First-principles data

Formula & Space group & System & Method & on-site IFC along the stiffest principal axis (rest of the lattice fixed) [eV/Å²] & Intermediate principal value of the onsite force-constant tensor Φ$_{ii}$ (all other atoms clamped) [eV/Å²] & on-site force constant along the softest direction (all other atoms fixed) [eV/Å²] \\
\hline
diamond cubic silicon & - & $\mathrm{C_{i}}$-$\mathrm{Au_{Si}}$, charge -2, Cs symmetry, atom: the defect's C, with 3 Si as neighbours & r²SCAN & 37.5 & 16.5 & 4.19 \\
monoclinic hafnium oxide & - & $\mathrm{N_{i}}$-$\mathrm{Zr_{Hf}}$, charge +2, C1 symmetry, atom: the defect's N, with 2 O, 1 Zr and 3 Hf as neighbours & r²SCAN & 42.2 & 29.1 & 4.47 \\
4H-silicon carbide & - & $\mathrm{O_{C}}$-$\mathrm{B_{C}}$, 4H polytype, charge -1, C1 symmetry, atom: the defect's O, with 2 Si as neighbours & r²SCAN & 41.3 & 9.70 & 6.21 \\
alpha-quartz SiO2 & P3221 & P on Si's site next to interstitial O, charge +1, C1 symmetry, atom: the defect's O, with 1 O and 1 P as neighbours & r²SCAN & 41.5 & 25.2 & 5.97 \\